Formula & Case & Functional & Remark & Result \\
\hline
the gas-phase reaction Nb(NtBu)(OH)3 → Nb(NtBu)(OH)2 + OH & - & r²SCAN-D4//PBE0-D3(BJ) & not checked against measurements & ΔH$_{diss}$(298 K) of the bond 489.7 kJ/mol \\
bare W(110) & reaction HfCl4 → HfCl3* + Cl* at a full inhibitor layer of diethyl disulfide (bound by Et2S2 → 2 C2H5S*; 2.7 per nm²), less one molecule per cell,, 1.48 nm² cell, gas at 10 Pa & transition-state theory on r²SCAN+rVV10 & not checked against measurements; from a constrained structure, not a true saddle; the inhibitors move aside, over an unknown barrier; the rate leaves out the wait in a deeper state, so may be far too fast; the top may be a constrained point on the way into the layer; with estimated vibrations & log10 of the net turnover frequency in s⁻¹ at 150 °C, neglecting competing reactions 4.1; log10 of the net turnover frequency in s⁻¹ at 250 °C, neglecting competing reactions 4.0; log10 of the net turnover frequency in s⁻¹ at 350 °C, neglecting competing reactions 3.6 \\
gaseous SnH3(NMe2) & name: (dimethylamido)trihydridotin & CCSD(T)//ωB97X-D3(BJ) & not checked against measurements; the ion is at best metastable & electron affinity E(optimized neutral) − E(optimized anion) -0.20 eV; first VDE of the corresponding monoanion 1.13 eV \\
amorphous SiO$_{2}$ with 4.1×10¹⁴ OH/cm² & (cyclopentadienyl)tris(dimethylamido)hafnium adsorbed on a full inhibitor layer of pivalic acid (bound by tBuCOOH + OH* → C5H9O2* + H2O; 2.8 per nm²), 1.45 nm² surface unit cell, gas-phase pressure of 10 Pa & transition-state theory on rev-vdW-DF2//r²SCAN+rVV10 & not checked against measurements; one patch of a glass that a learned potential made; the slab has a lower form; with estimated vibrations & log10 of the equilibrium fractional coverage by the intact molecule at 250 °C, ignoring reactions -8.1 \\